DFT results

Formula  Case  Functional  Remark  Segregation energy from a substitutional site in bulk Ir (negative if bound) (most stable site) [eV]
Co at the Σ9 symmetric tilt grain boundary with [11̄0] tilt axis and (221) habit plane in fcc Ir  one solute atom per 0.89 nm²  r²SCAN  this method missed its lab check  -0.11